First-principles data

compound	space group	case	functional	cell volume per atom [Å^3/atom]
Ga₂Te₅	I4/m, no. 87	-1.2% (001) biaxial strain	r²SCAN	32.1
CaPtN	P42/mmc	-	optB86b-vdW	16.7
Al₄PSb₃	R3m, no. 160	-	r²SCAN	27.1
Mo2GaC MAX phase	P63/mmc	-	PBEsol	13.0